DFT results

Within r²SCAN, trigonal diiron silicide in P-3m1 (remark: doubtful) is found to have a near-Fermi-level density of states (DOS, window half-width ≈ 0.4 eV) of 0.417 states/eV per atom, a spin polarization near E_F of 34.57 % and a highest spin magnetic moment among all atomic sites of 2.801 μ_B.
orthorhombic Cs2As3 in Fmmm was studied in HSE06, where its cell parameter a equals 9.796 Å, its b-axis lattice constant equals 10.55 Å, its lattice constant c equals 15.91 Å, its theoretical density equals 3.964 g/cc, its mean nearest-neighbor separation equals 2.941 Å and its average distance between As and its 2 nearest neighbours equals 2.380 Å.